First-principles data

compound  symmetry  system  functional  remark  result
K2AgSb  No. 63  oxygen substituting for antimony (O_Sb), at the allowed chemical potentials that minimize its formation energy  r2SCAN+rVV10 with HSE06 band edges  further charges may be stable  formation energy at the VBM for charge state +1 1.02 eV; formation energy at the VBM for charge state -1 3.17 eV
ReAl12  Im-3  (110) surface, ending in half a plane of Al over 2 Al and 2 Al  r2SCAN  -  scalar surface stress ½ Tr f (positive if tensile) 0.5 N/m
In0.5Rh1.5O3  No. 167  statistically disordered mixed crystal  r2SCAN  -  enthalpy of mixing 40.5 meV atom⁻¹; alloy interaction parameter 0.540 eV per shared site; ρ 7.77 g/cm3; unit-cell volume increase over the Vegard value 0.1 %
Na2UF8  I4/mmm  Sm on Na's site  r2SCAN with HSE06 band edges  further charges may be stable  300 K emission peak width (FWHM) for capture of a VBM hole by the +1 charge state 0.48 eV
CuIn2AsSe2  I-4m2  (001) surface, ending in half a plane of Cu over Se  r2SCAN+rVV10  -  surface energy σ 0.37 J/m^2
C11b TaNi2  -  nickel–tantalum anti-site defect pair, charge: 0  r2SCAN  -  antisite pair formation energy (nearby sites) 2.63 eV
Nd2AlGe6  C2/m  (11-1) surface, ending in half a plane of Ge over Al and, on the other side, ending in half a plane of Ge over 3 Ge  r2SCAN  -  mean surface energy γ 0.93 J/m^2; mean direction-averaged surface stress (tensile positive) 1.0 N/m
Ga8SbAs7  No. 216  silicon substituting for gallium (Si_Ga), Wyckoff site 16e at 0.13, 0.13, 0.13, growth conditions giving the lowest defect formation energy  r2SCAN with HSE06 band edges  -  formation energy at the VBM for charge state +1 -0.10 eV; formation energy at the VBM for charge state 0 0.81 eV
TbVB4  No. 55  (010) facet, outermost layer 2 B, subsurface Tb  r2SCAN  -  scalar surface stress ½ Tr f (positive if tensile) -0.4 N/m
Cu2MoO4  Fddd  Cu vacancy  HSE06  further charges may be stable  (0/−1) defect level above the top of the valence band 0.51 eV; (0/−1) defect level below the bottom of the conduction band 2.03 eV
YMgAu2  Fm-3m  (110) surface, ending in YMgAu2 over YMgAu2  r2SCAN  -  scalar surface stress ½ Tr f (positive if tensile) 1.5 N/m
CuMg5O6  No. 12  (021) facet, outermost layer half a plane of O, subsurface half a plane of Cu, half a plane of O and Mg  r2SCAN  -  surface energy σ 1.63 J/m^2